triclinic hafnium zirconium oxide Hf3ZrO [P1, no. 1], N(O) center (next to 5 Hf and 1 Zr), substituted fraction x = 1/6; DFT (r2SCAN); density of states within about 0.4 eV of the Fermi energy: 0.549 states/eV per atom
Ca2Mg3Ag [P63/mmc]; DFT-LDA; density of states within about 0.4 eV of the Fermi energy: 0.641 states/eV per atom
tetragonal copper titanium germanide CuTiGe [I4/mmm, no. 139], Bi(Ge) center, substituted fraction x = 1/18; DFT-LDA; density of states within about 0.4 eV of the Fermi energy: 0.429 states/eV per atom
rhombohedral InGa3N2Sb2 [R3m, no. 160]; r2SCAN+D3(BJ)-ATM+SOC; density of states within about 0.4 eV of the Fermi energy: 0.166 states/eV per atom
tetragonal FeRhNi2 intermetallic [P4/mmm, no. 123], Cu(Fe) center, x_Cu = 25%; DFT (PBEsol); density of states within about 0.4 eV of the Fermi energy: 1.203 states/eV per atom; spin polarization around the Fermi energy: -9.04 %; net magnetic moment of the simulation cell (spin only): 14.82 Bohr magnetons; maximum site-projected spin moment: 2.817 Bohr magnetons
orthorhombic Ir2CoNiRh2Al8 [Imm2, no. 44]; optB88-vdW; density of states within about 0.4 eV of the Fermi energy: 0.414 states/eV per atom
monoclinic zirconium titanium boride Zr3TiB2 [Cm, no. 8]; optB88-vdW; density of states within about 0.4 eV of the Fermi energy: 0.831 states/eV per atom; E_mix (ref. Zr2B and Ti2B, both C2/m): 34.68 meV atom⁻¹
trigonal Ag3In4Sn intermetallic [P3m1, no. 156], Cd(In) center (next to 3 Ag and 9 In), substituted fraction x = 1/16; r2SCAN+rVV10+SOC (remark: doubtful); density of states within about 0.4 eV of the Fermi energy: 0.352 states/eV per atom
tetragonal Mg2HfIn intermetallic [P4/mmm, no. 123], Ge(In) center, substituted fraction x = 1/8; hybrid DFT (HSE06); density of states within about 0.4 eV of the Fermi energy: 0.349 states/eV per atom
cubic Cr3Co intermetallic [Pm-3n, no. 223]; DFT (PBEsol); density of states within about 0.4 eV of the Fermi energy: 1.353 states/eV per atom; spin polarization around the Fermi energy: -2.09 %; maximum site-projected spin moment: 0.700 Bohr magnetons
orthorhombic uranium scandium sulfide UScS3 [Cmcm, no. 63], Cd(Sc) center, substituted fraction x = 1/6; DFT-LDA; density of states within about 0.4 eV of the Fermi energy: 1.423 states/eV per atom; spin polarization around the Fermi energy: 80.28 %; net magnetic moment of the simulation cell (spin only): 14.29 Bohr magnetons; maximum site-projected spin moment: 2.006 Bohr magnetons
Hf6RuGa2 [P-62m], Cd substituting for Ga, 1 in 6; SCAN+rVV10; density of states within about 0.4 eV of the Fermi energy: 0.989 states/eV per atom
cubic MnRuNiGa intermetallic [F-43m, no. 216], neutral Ni(Ga) center, 32 atoms/cell; DFT (PBEsol) (remark: doubtful: the cells may be in different spin or electronic states, so their differences needn't come from the stated change); density of states within about 0.4 eV of the Fermi energy: 0.846 states/eV per atom; spin polarization around the Fermi energy: 49.34 %; net magnetic moment of the simulation cell (spin only): 29.34 Bohr magnetons
LaPd2Al4Si [P4/nmm], Cu substituting for Pd (5-fold site), 1 in 8; r2SCAN+D3(BJ)-ATM; density of states within about 0.4 eV of the Fermi energy: 0.327 states/eV per atom
BaPdZn2 [Cmcm], Pt substituting for Pd, 1 in 8; DFT (PBEsol); density of states within about 0.4 eV of the Fermi energy: 0.476 states/eV per atom
monoclinic hafnium titanium vanadium nitride HfTi5V2N4 [Pm, no. 6], Mo(V) center (site 1 of 2), x_Mo = 16.7%; DFT (r2SCAN); density of states within about 0.4 eV of the Fermi energy: 0.526 states/eV per atom